Simulation summary

Formula & Space group & Case & Method & Remark & Result \\
\hline
orthorhombic ordered Mg$_{0.875}$Zn$_{0.125}$O & Pmmm & - & HSE & - & calculated largest eigenvalue gap in the neighborhood of the Fermi level 5.742 eV; calculated HOMO-LUMO gap 5.742 eV \\
A-type Y$_{2}$O$_{3}$ & P-3m1 & Cd-on-Y substitution, 1/18 substitution & r2SCAN+D3(BJ) & - & total magnetic moment per cell 0.992 μB; maximum local spin moment 0.138 μB \\
CdHg3Zn4Te8 & Pmm2 & In substituting for Hg (site 2 of 2), 1 in 6 & LDA & - & substitution energy E$_{sub}$ 0.32 eV \\
Nb14VPt & P4/mmm & Mo substituting for Nb (site 1 of 5), 1 in 28 & HSE12s & - & DOS near E$_{F}$ (about ±0.4 eV) 0.908 states/eV per atom \\
tetragonal Ti-Pt compound Ti$_{2}$Pt(1 0 0) surface & I4/mmm & film thickness 7.8 Å & rev-vdW-DF2 & - & work function Φ 3.90 eV \\
trigonal Au-Ag-In compound AuAg$_{2}$In & P-3m1 & neutral Au vacancy, pure-element reservoirs, 36-atom supercell & r2SCAN-L & doubtful: it includes the strain energy of another functional's geometry & formation energy 0.73 eV \\
monoclinic Rb$_{2}$PbSnGeSe$_{4}$ & Cm & - & GGA-PBEsol & - & enthalpy of mixing ΔH$_{mix}$ from the C2/m end members Rb$_{2}$PbSn$_{2}$Se$_{4}$ and Rb$_{2}$PbGe$_{2}$Se$_{4}$ -3.561 meV per atom \\
monoclinic ordered In$_{0.25}$Ga$_{0.75}$Sb & Pm & Sn-on-Ga substitution (site 2 of 3), 1/12 substitution & HSE & doubtful & substitution energy E$_{sub}$ 1.18 eV \\
hexagonal LaAuSi (lanthanum gold silicide) & P-6m2 & K-on-La substitution, 1/8 substitution & r²SCAN & - & DOS near E$_{F}$ (about ±0.4 eV) 0.541 states/eV per atom \\
BaPdN & P42/mmc & Cl substituting for N, 1 in 8 & GGA-PBEsol & - & DOS near E$_{F}$ (about ±0.4 eV) 0.433 states/eV per atom \\
hexagonal Ti-Ir-Sn compound Ti$_{3}$Ir$_{2}$Sn$_{3}$ & P-62m & Sc-on-Ti substitution, 1/9 substitution & LDA & - & DOS near E$_{F}$ (about ±0.4 eV) 0.731 states/eV per atom \\
ZrPd2Al5 & I4/mmm & - & EAM (force field) & doubtful: it relaxed to a cell whose proportions differ from the given one's by over 8% & lowest zone-centre optic mode frequency (negative when imaginary) 76.62 cm-1 \\
tetragonal Hf$_{4}$IrAuSi$_{4}$ (hafnium iridium gold silicide) & P4/m & - & MACE-MPA-0 (machine-learned potential) & - & bulk modulus K 157 GPa \\
Bi2O2Se & C2/c & (001) surface, 11.5 Å film & r2SCAN+D4 & - & electron affinity 4.12 eV \\
ordered InP$_{0.75}$As$_{0.25}$ & - & film, in (11-20) orientation,, approximately 10 Å thick, {110} in cubic notation & GGA-PBEsol & - & ionization potential (IP) 5.10 eV \\
Pd3Se4 & R-3m & neutral Se vacancy (site 2 of 2), 28-atom cell, Pd-rich & r2SCAN+rVV10 & - & formation energy 0.76 eV \\
tetragonal Mo-Al compound MoAl$_{4}$(1 0 0) surface & I4/m & film thickness 13.1 Å & r²SCAN & - & DOS near E$_{F}$ (about ±0.2 eV) 0.438 states/eV per atom \\
triclinic Fe$_{2}$Bi$_{5}$O$_{12}$ (iron bismuth oxide) & P-1 & - & GGA-PBEsol & not the ground state; doubtful: it relaxed to a cell whose proportions differ from the given one's by over 8% & DOS near E$_{F}$ (about ±0.4 eV) 0.293 states/eV per atom; spin polarization ratio near the Fermi energy -31.50 %; maximum local spin moment 1.789 μB \\
tetragonal V-Ni-Ga compound VNi$_{2}$Ga(1 1 0) surface & P4/mmm & film thickness 5.6 Å & r²SCAN & - & γ$_{surf}$ 1.96 J/m^2 \\
Sn2SSe & R3m & neutral S vacancy, 28-atom cell & HISS & - & calculated largest eigenvalue gap in the neighborhood of the Fermi level 0.348 eV; calculated HOMO-LUMO gap 0.292 eV \\
orthorhombic PdCrO$_{4}$ (palladium chromium oxide) & Cmmm & (0 1 0) face, film thickness 9.5 Å & r²SCAN & - & DOS near E$_{F}$ (about ±0.2 eV) 0.490 states/eV per atom; spin polarization ratio near the Fermi energy 73.26 %; maximum local spin moment 1.906 μB \\
trigonal Fe-Co-Pd compound FeCo$_{3}$Pd$_{2}$(11-20) surface & P3m1 & film thickness 3.9 Å & LDA & - & net magnetic moment μ 1.51 Bohr magnetons per atom \\
monoclinic V-Al compound V$_{5}$Al$_{2}$(0 0 1) surface & C2/m & film thickness 6.6 Å & HSE & - & DOS near E$_{F}$ (about ±0.2 eV) 0.654 states/eV per atom \\
triclinic Ba$_{2}$SrInGaSn$_{2}$ & P1 & - & r²SCAN & - & DOS near E$_{F}$ (about ±0.4 eV) 0.348 states/eV per atom; enthalpy of mixing ΔH$_{mix}$ from the Imm2 end members Ba$_{3}$InGaSn$_{2}$ and Sr$_{3}$InGaSn$_{2}$ 10.33 meV per atom \\